Simulation summary

Formula  Space group  System  Method  Remark  Result
tetragonal SrMgCoGa2  P4/mmm, #123  -  HSE  -  computed bandgap 0.0 eV
rhombohedral Zn2Ga2O5  R3m, #160  -  GGA-PBEsol  -  computed bandgap 1.1 eV
monoclinic SnPbO2  P21/m, #11  superlattice period 2 + 2  r²SCAN+D3(BJ)  -  calculated density 7.928 g cm⁻³; avg. NN distance rNN 2.203 Å; lattice parameter along the a axis 4.948 Å; unit cell dimension b 3.922 Å; lattice constant c 7.728 Å; angle β between the conventional lattice vectors a and c 91.28 deg
trigonal ordered SnZn0.5Cd0.5Te2  P3m1, #156  superlattice period 2 + 2  rev-vdW-DF2  -  volume 35 Å³ per atom
CaTlSCl  -  2D sheet, bilayer, 0° twist, Tl atop Cl  HSE12s  doubtful  ionization potential (IP) 7.6 eV
monoclinic Sc3Hf  P21/m, #11  -  PET-OMAD-S (machine-learned potential)  -  formation energy 0.0 eV/atom
In4HgSeTe2  P2/m  -  PET-MAD-S 1.6 (machine-learned potential)  -  volume 28 Å³ per atom
tetragonal PbZnSbF  P4/nmm, #129  -  r²SCAN  -  lattice parameter along the a axis 4.235 Å; lattice constant c 9.718 Å; calculated density 7.876 g cm⁻³; avg. NN distance rNN 2.650 Å; average bond length from Pb to its 4 closest atoms 2.562 Å
orthorhombic NiPtGe4  P21212, #18  superlattice period 2 + 2  SevenNet-0 (machine-learned potential)  doubtful: it relaxed to a cell whose proportions differ from the given one's by over 8%  formation energy -0.3 eV/atom
hexagonal NbMoN2  P63/mmc, #194  -  r²SCAN  -  lattice parameter along the a axis 2.904 Å; lattice constant c 11.44 Å; calculated density 8.623 g cm⁻³; avg. NN distance rNN 2.200 Å; average bond length from N to its 6 closest atoms 2.203 Å
cubic Zr4C  Pm-3m, #221  -  SCAN  -  electronic DOS in a window of about ±0.4 eV centered on the Fermi energy 1.079 states/eV per atom
hexagonal KInO2  P63/mmc, #194  -  RPA@r²SCAN  -  formation energy -1.8 eV/atom
tetragonal MgCoPtIn  P4/mmm, #123  superlattice period 1 + 1  WC  doubtful: it includes the strain energy of another functional's geometry  formation energy -0.2 eV/atom
orthorhombic Mo2SiP  Pmc21, #26  superlattice period 1 + 1  AM05  doubtful: the average over energy may be far from the value at the Fermi level itself, and can even change the other way  electronic DOS in a window of about ±0.4 eV centered on the Fermi energy 0.521 states/eV per atom
rhombohedral Er2Ir3Ga  R-3m, #166  -  GGA-PBEsol  -  magnetization M 0.9 μB/atom
hexagonal FrZnAs  P-6m2, #187  -  r²SCAN  -  bulk modulus 33 GPa
monoclinic Cs2AuCuTeSe  Cm, #8  superlattice period 1 + 1  r²SCAN+D4  -  electron effective mass 0.35 m0
cubic Hf3Sn  Pm-3n, #223  -  r²SCAN  -  lattice parameter along the a axis 5.569 Å; calculated density 12.58 g cm⁻³; avg. NN distance rNN 2.867 Å; average bond length from Hf to its 14 closest atoms 3.236 Å
rhombohedral BaLa2Co  R3m, #160  -  r²SCAN  -  electronic DOS in a window of about ±0.4 eV centered on the Fermi energy 1.004 states/eV per atom
Ba3SrCa4Si4  Pm  -  r²SCAN  -  electron effective mass 0.28 m0
trigonal Fe2In  P-3m1, #164  -  r²SCAN  -  formation energy 0.2 eV/atom
monoclinic GaNbO4  P2/c, #13  -  GGA-PBEsol  -  computed bandgap 3.1 eV
monoclinic AgAuO2  P2/m, #10  superlattice period 1 + 1  sX-LDA  -  optical transition energy (median) 2.728 eV
tetragonal ScCu2Ag2Sn  P-4m2, #115  superlattice period 2 + 2  PET-OMat-S (machine-learned potential)  doubtful: it relaxed to a cell whose proportions differ from the given one's by over 8%  formation energy -0.1 eV/atom
trigonal VCrSnC  P-3m1, #164  -  r²SCAN  doubtful  volume 14 Å³ per atom
tetragonal ordered MnAl0.5In0.25Ga0.25  P4/mmm, #123  superlattice period 1 + 1  rVV10  -  magnetization M 1.2 μB/atom
orthorhombic Ni2Pd2Au  Pmmm, #47  superlattice period 1 + 1  EAM (force field)  -  Voigt–Reuss–Hill shear modulus 41.06 GPa; isotropic Young's modulus in the Voigt–Reuss–Hill (VRH) scheme 113.3 GPa; ν_VRH 0.380; isotropic aggregate VP 4.105 km/s; transverse acoustic velocity vT in polycrystalline form 1.807 km/s; Debye temperature (elastic) 252.4 K
MoWPt4Co2  Amm2  1 + 1 superlattice  SOGGA11  -  electronic DOS in a window of about ±0.4 eV centered on the Fermi energy 0.986 states/eV per atom; DOS spin polarization near EF -13.56 %; highest spin moment of any atom 0.476 μ_B
trigonal ordered K0.5Na0.5CuSe  P-3m1, #164  -  TASK  -  electron effective mass 0.17 m0
AgAlO2  P63/mmc  -  DFT-LDA  doubtful: it includes the strain energy of another functional's geometry  formation energy -2.2 eV/atom
tetragonal UAsSe  P4/nmm, #129  -  BEEF-vdW  doubtful: it includes the strain energy of another functional's geometry  formation energy -1.0 eV/atom
trigonal AgLaPt2Al2  P-3m1, #164  -  optB88-vdW  -  electronic DOS in a window of about ±0.4 eV centered on the Fermi energy 0.482 states/eV per atom